Simulation summary

monoclinic CaYNiF₇ in P2₁, No. 4 by r2SCAN+U → calculated direct band gap 5.16 eV
Na19Sm13Bi8O40 in P1 by HSE06 (remark: 4f levels left out) → calculated direct band gap 1.51 eV, calculated SOC-corrected band gap 1.33 eV
monoclinic Sr₂MoOS₃ in P2₁, No. 4 by r2SCAN → E_f -2.00 eV/atom
orthorhombic Pt₄Ge₅ in Pnma, No. 62 by r2SCAN → theoretical density 12.28 g/cc, formation energy ΔE_cp relative to the most competing phases 24 meV/atom, crystal binding energy relative to isolated atoms 5.09 eV/atom, density of states at the Fermi level 0.30 per eV per atom
monoclinic Cs₉(CN)₂I₇ in P2/m, No. 10 by HSE06 → calculated E_gap 4.92 eV
trigonal Zn₁₁Sn₃Ge₄Sb₂Te₁₀ (101̄1) in P3m1, No. 156 by r2SCAN+rVV10 → surface energy σ 0.78 J/m^2
monoclinic Y₃S₅ in P2₁/c, No. 14 by r2SCAN+rVV10 → calculated direct band gap 0.88 eV
RbBaLuTeO6 in F-43m by r2SCAN → average volume per atom 14.3 Å³ per atom
monoclinic WMo₂O₇ in Cc, No. 9 by r2SCAN+rVV10 → E_f -2.17 eV/atom
rhombohedral GaSn₂Sb in R3m, No. 160 by r2SCAN+rVV10 → theoretical density 5.61 g/cc, formation energy ΔE_cp relative to the most competing phases 47 meV/atom, crystal binding energy relative to isolated atoms 3.25 eV/atom, density of states at the Fermi level 0.01 per eV per atom
hexagonal FeRe₃O₁₂ in P6₃/m, No. 176 by r2SCAN+U (remark: the magnetic order is undecided) → net spin moment 0.31 μ_B/atom
orthorhombic LaPd₆Si₃ in Pnma, No. 62 by r2SCAN → E_f -0.68 eV/atom
triclinic Ge₃MoO₉ (100) in P1, No. 1 by r2SCAN → surface energy σ 0.50 J/m^2
AlSiO2N in Cc by r2SCAN → modulus of rigidity 94 GPa, Young modulus 229 GPa
tetragonal Ta₃W in P4/nmm, No. 129 by r2SCAN → net spin moment 0.00 μ_B/atom
hexagonal W₃C₂ in P6₃/mmc, No. 194 by r2SCAN → E_f 0.04 eV/atom